1. CoCl adsorbed on the N(CH$_3$)$_2$-precovered (3.4 nm⁻²), Co/Si-terminated CoSi(100) surface, supercell area of 1.17 nm²: optB88-vdW//rev-vdW-DF2 (remark: the same calculation in rev-vdW-DF2 missed its lab check on clean surfaces) formation energy referenced to solid Co and gas-phase HCl and H$_2$ -1.26 eV, ΔE$_{ads}$ relative to the clean surface (positive = weaker adsorption) -0.35 eV
2. As-vacancy defect near the interface of pseudomorphically strained In$_{0.5}$Ga$_{0.5}$As on InP(001), 3.7 Å into the In0.5Ga0.5As from interface 1, at a site bonded to 2 Ga + 2 In, Fermi level at the VBM of In0.5Ga0.5As, against grey As: HISS (remark: one site in one model; the defect moves or rebonds away from this site; not converged with the cell's size; not checked against measurements) formation energy of the defect with charge q = -3 6.86 eV
3. Mo(NH3)P adsorbed on Mo/N-terminated β-Mo2N(001): optB88-vdW//rev-vdW-DF2 (remark: the same calculation in rev-vdW-DF2 missed its lab check) ΔE$_f$ [Mo(s), NH$_3$(g), PH$_3$(g), H$_2$(g) reference] -1.97 eV
4. Al(C2H5)(MeCp) adsorbed on Al-terminated D023-ZrAl3(110): RPBE//rev-vdW-DF2 (remark: the same calculation in rev-vdW-DF2 missed its lab check; some starts fell apart, so it may be short-lived) formation energy referenced to solid Al and gas-phase CH$_4$ and H$_2$ 8.57 eV
5. atomic B adsorbed on Rh(100): rev-vdW-DF2 (remark: this method missed its lab check) formation energy ΔE$_f$ with respect to gaseous BH$_3$ and H$_2$ -2.31 eV
6. CH$_2$CH$_2$OH adsorbed on Ru(0001) already carrying 2.9 CH$_2$CHCH$_2$ adsorbates per square nanometre, supercell area of 1.02 nm²: optB88-vdW//rev-vdW-DF2 (remark: the same calculation in rev-vdW-DF2 missed its lab check on clean surfaces) formation energy relative to CH$_4$(g), H$_2$O(g) and H$_2$(g) 1.44 eV, ΔE$_{ads}$ relative to the clean surface (positive = weaker adsorption) 0.22 eV
7. CH$_3$NCH$_2$CH(CH$_3$)O adsorbed on the Al/Cu-terminated (101) surface of θ-CuAl$_2$: RPBE//rev-vdW-DF2 (remark: the same calculation in rev-vdW-DF2 missed its lab check) E$_{form}$ using CH$_4$, NH$_3$, H$_2$O and H$_2$ gases as references 3.91 eV
8. one incorporated water molecule, molecular or as an OH pair, in amorphous Ga-Zn-O with atomic ratio Ga:Zn = 1:2, at a site beside a void where it rests at charge 0 as two hydroxyls, with O bonded to Ga at 1.90 Å, Zn at 2.03 Å, Zn at 2.44 Å, and O bonded to Zn at 1.99 Å, Zn at 2.05 Å, Zn at 2.36 Å, Fermi level at the conduction band minimum, against water vapour: DD-PBE0 (remark: a learned potential made the glass; not checked against measurements, and a related check on crystals missed; without dispersion; one site in one model) formation energy at charge 0 -0.66 eV
9. CHC(C)CH(O)CC adsorbed on the Ir (100) facet: RPBE//rev-vdW-DF2 (remark: the same calculation in rev-vdW-DF2 missed its lab check) formation energy relative to CH$_4$(g), H$_2$O(g) and H$_2$(g) 10.62 eV
10. AuAl2 (Fm-3m), neutral Al vacancy, rich limits set by the pure elements or spontaneous vacancies, ignoring other compounds: RPBE on r2SCAN geometries (remark: not checked against measurements) Au-rich formation energy 0.86 eV, Al-rich formation energy 1.49 eV
11. O interstitial near the amorphous Al$_2$O$_3$/amorphous SiO$_2$ interface, 2.0 Å deep in amorphous Al$_2$O$_3$ measured from interface 1, +1 state with 1 Al and 1 O neighbours, -2 state with 3 Al neighbours, E$_F$ = E$_{VBM}$ of a-Al$_2$O$_3$, relative to free O$_2$ molecules: HISS (remark: one site in one model; includes a wider rearrangement of the stack; not converged with the cell's size; not checked against measurements) formation energy of the defect with charge q = 0 0.60 eV
12. CH$_2$NC on Al/Ru-terminated RuAl(110): optB88-vdW//rev-vdW-DF2 (remark: the same calculation in rev-vdW-DF2 missed its lab check) formation energy relative to CH$_4$(g), NH$_3$(g) and H$_2$(g) 2.79 eV
13. interstitial H near the Si(001)/HfO$_2$ interface, 0.7 Å into the amorphous HfO2 from interface 1, the upper (001) face of Si against HfO2, bonded to 1 O at charge +1, bonded to 1 Hf + 1 Si at charge -1, Fermi level at the VBM of Si, against H2 molecules: HISS (remark: one site in one model; its rebonding leaves an atom further out short of a bond; not checked against measurements) formation energy of the defect with charge q = 0 1.71 eV
14. substitutional Ge on the Si site near the Si(001) surface covered with Si$_4$O$_5$N$_2$, 1.4 Å into the amorphous Si4O5N2 from interface 2, at a site bonded to 1 N + 3 O, Fermi level at the VBM of Si, against Ge and Si: HISS (remark: one site in one model; not checked against measurements) formation energy of the defect with charge q = 0 3.50 eV
15. Mo((CH3)3CN)(N(CH3)2)2 adsorbed on Mo/Si-terminated tetragonal MoSi2(110): rev-vdW-DF2 (remark: this method missed its lab check) ΔE$_f$ [Mo(s), CH$_4$(g), NH$_3$(g), H$_2$(g) reference] 4.24 eV
16. CH$_2$ adsorbate on Si-terminated CoSi$_2$(111) bearing 2.7 Co atoms nm⁻², supercell area of 1.12 nm²: RPBE//rev-vdW-DF2 (remark: the same calculation in rev-vdW-DF2 missed its lab check on clean surfaces) formation energy ΔE$_f$ with respect to gaseous CH$_4$ and H$_2$ 1.26 eV, ΔE$_{ads}$ relative to the clean surface (positive = weaker adsorption) 0.08 eV
17. interstitial H near the interface of nitrided SiO2 on Si(110), 9.4 Å inside the Si at interface 1, bonds to 2 Si in the +1 charge state and to 1 Si in the -1 charge state, Fermi level at Si VBM, against molecular H$_2$: HSE (remark: one site in one model; not checked against measurements) formation energy of the defect with charge q = +1 0.82 eV, formation energy of the defect with charge q = 0 1.73 eV
18. interstitial chlorine in amorphous InGaZnO$_4$ quenched at 3 K/ps, at a site where it relaxes in charge state -1 to a chloride ion with Cl–Zn bond lengths of 2.47, 2.59 and 2.83 Å, Fermi level at the CBM, relative to ½Cl$_2$: DD-PBE0 (remark: a learned potential made the glass; not checked against measurements; one site in one model; includes a lasting rearrangement of the glass) formation energy at charge -1 -1.15 eV
19. interstitial hydrogen close to the interface between pseudomorphic Al$_{0.5}$Ga$_{0.5}$N and GaN(0001), 5.3 Å into the GaN from interface 1, the Ga face, (0001), of GaN against Al0.5Ga0.5N, bonded to 1 N at charge +1, bonded to 3 Ga at charge -1, Fermi level at the VBM of GaN, against H2 molecules: HSE (remark: one site in one model; not checked against measurements) formation energy of the defect with charge q = -1 5.05 eV
20. interstitial O$_2$ molecule in amorphous In-Ga-Zn oxide (In:Ga:Zn = 1:1:2), averaged over sites adjacent to voids, E$_F$ at the CBM, relative to O$_2$ gas: HISS (remark: a learned potential made the glass; not checked against measurements, and a related check on crystals missed; without dispersion) formation energy at charge -1 -0.14 eV
21. interstitial O near the interface of orthorhombic HfO2(100) on amorphous SiO2, 1.2 Å into the amorphous SiO2 from interface 1, bonded to 2 O at charge +2, bonded to 1 Hf + 1 Si at charge -2, Fermi level at the VBM of orthorhombic HfO2, against O2 molecules: HISS (remark: one site in one model; not converged with the cell's size; not checked against measurements) formation energy of the defect with charge q = -2 7.13 eV
22. surface-bound CH$_3$NH on aluminum-terminated Ni$_2$Al$_3$(10$\bar{1}$1): RPBE//rev-vdW-DF2 (remark: the same calculation in rev-vdW-DF2 missed its lab check) formation energy relative to CH$_4$(g), NH$_3$(g) and H$_2$(g) -0.09 eV
23. COOH adsorbed on Mo(110) already carrying 1.7 C$_6$H$_6$ adsorbates per square nanometre, supercell area of 1.75 nm²: r2SCAN+rVV10//rev-vdW-DF2 (remark: the same calculation in rev-vdW-DF2 missed its lab check on clean surfaces) formation energy relative to H$_2$O(g), CH$_4$(g) and H$_2$(g) 0.61 eV
24. O_i near the SiO$_2$/4H-SiC(0001) and (000-1) interfaces (structure model 3), 5.6 Å into the 4H-SiC from interface 1, the Si face, (0001), of 4H-SiC against SiO2, bonded to 1 C + 2 Si at charge +2, bonded to 4 Si at charge -2, Fermi level at the VBM of 4H-SiC, against O2 molecules: HSE (remark: one site in one model; its depth differs with its charge; not checked against measurements) formation energy of the defect with charge q = +2 0.91 eV, formation energy of the defect with charge q = +1 0.66 eV, formation energy of the defect with charge q = -2 6.30 eV